Computed values

Within r2SCAN, As_Si–H_i in 4H-carborundum in P6_3mc, No. 186 (on the quasi-cubic site of Si, net spin 1 μB at charge +1 and 0 μB at charge 0, in a metastable form at charge 0) (remark: one charge is never the lowest (negative U)) is found to have a mass-weighted displacement ΔQ between charge states +1 and 0 of 1.35 amu^½ Å and a ΔR_max between charge states +1 and 0 of 0.25 angstrom. N on O's site in alpha-Al2O3 in R-3c (net spin 0 μB at charge +1 and 1 μB at charge 0) was studied in r2SCAN (remark: the spin is unsure), where its mass-weighted displacement ΔQ between charge states +1 and 0 equals 3.68 amu^½ Å and its ΔR_max between charge states +1 and 0 equals 0.69 angstrom.